Computed values

| formula | system | functional | remark | binding energy of occupied level 9 (counted from the highest, with levels of like energy grouped) [eV] | binding energy of occupied level 10 (counted from the highest, with levels of like energy grouped) [eV] | binding energy of occupied level 11 (counted from the highest, with levels of like energy grouped) [eV] | binding energy of occupied level 12 (counted from the highest, with levels of like energy grouped) [eV] |
|---|---|---|---|---|---|---|---|
| gaseous AsFCl2 | name: dichlorofluoroarsine | G0W0@ωB97X-D3(BJ)//ωB97X-D3(BJ) | not checked against measurements | 20.6 | 25.4 | 26.7 | 37.1 |